TlAsTeO6 (P312) by r²SCAN => formation enthalpy -1.14 eV atom⁻¹
LaTiTa5Mo3 (P4/nmm) by r²SCAN => formation enthalpy -0.08 eV atom⁻¹
Pt2Ge (Fm-3m, no. 225) by r²SCAN => formation enthalpy -0.39 eV atom⁻¹
CaRuSi (P4/nmm, no. 129) by r²SCAN+rVV10 => formation enthalpy -0.70 eV atom⁻¹
CeCo4In (R3m, no. 160) by r²SCAN => formation enthalpy -0.04 eV atom⁻¹
La3Tl5 (Cmcm) by PBE => formation enthalpy -0.42 eV atom⁻¹
Sc2MgZrAs4 (I4/mmm, no. 139) by r²SCAN => formation enthalpy -1.28 eV atom⁻¹
BaAuGe3 (I4mm) by r²SCAN+rVV10 => formation enthalpy -0.50 eV atom⁻¹